Calculated properties

Compound & Symmetry & System & Theory & Result \\
\hline
trigonal Sn2SSeTe2 & P3m1, trigonal & -1% biaxial strain in the (0001) plane & HSE06+D3(BJ) & calculated band gap 0.00 eV \\
Mn4Al4SiGe3 & I4mm & - & r2SCAN & heat of formation -0.23 eV per atom \\
rhombohedral KSbF6 & R-3, rhombohedral & - & PBEsol & calculated smallest direct gap 5.007 eV \\
rhombohedral ordered InP0.25Sb0.75 & R3m, rhombohedral & - & PBEsol & lowest q = 0 optical phonon frequency ν_opt (minus sign if imaginary) 27.99 1/cm \\
tetragonal Mg3Sc4Zr & P4/mmm, tetragonal & - & r2SCAN & density of states N(E) averaged over approximately EF ± 0.2 eV 0.991 states/eV per atom \\
LuCuGe & P63mc & - & HISS+SOC & average volume per atom 17.9 Å³ per atom \\
orthorhombic Rb2Cu2HfS4 & C222, orthorhombic & - & HSE06 & calculated band gap 3.31 eV \\
cubic BaAg5 & F-43m, cubic & - & WC & density of states N(E) averaged over approximately EF ± 0.2 eV 0.635 states/eV per atom \\